r²SCAN+rVV10 predicts that a 2-atom Pt cluster on hydroxylated monoclinic HfO2(-111), with 2.3 terminal OH and 2.3 bridging OH per nm² (lowest flat-lying form) has a shortest Pt-Pt bond length in the cluster of 2.42 Å, a distance to the nearest surface O atom of 2.15 Å, an overall charge state of the cluster from Bader charge analysis of -0.14 e, a Σm_Hirshfeld over the cluster atoms (spin only) of 0.1 Bohr magnetons and an adhesion energy of the cluster to the support, without cluster relaxation energy (positive = attractive) of 3.54 eV.

r²SCAN+rVV10 gives a 4-atom Pt cluster on monolayer 1T-PtSe2 (lowest flat-lying form) a shortest Pt-Pt bond length in the cluster of 2.63 Å, a distance to the nearest surface Se atom of 2.42 Å, an overall charge state of the cluster from Bader charge analysis of -0.31 e, a Σm_Hirshfeld over the cluster atoms (spin only) of 0.0 Bohr magnetons and an adhesion energy of the cluster to the support, without cluster relaxation energy (positive = attractive) of 5.67 eV.